## rhombohedral ordered Mg₀.₄Hg₀.₂Zn₀.₄Se [R3m, No. 160]
r2SCAN results
hole mass (harmonic mean over directions): 0.351 m_e

## SnGe2Te3 [P3m1]
rVV10 results
hole mass (harmonic mean over directions): 0.229 m_e

## Ga6Al4As5P3Sb2 [C2]
PBEsol results
hole mass (harmonic mean over directions): 0.167 m_e
energy of mixing from Ga3Al2P4Sb and Ga3Al2As4Sb in the Imm2 structure: 3.842 meV/atom

## K2Na2HgAs2 [R-3m]
r2SCAN results
hole mass (harmonic mean over directions): 1.167 m_e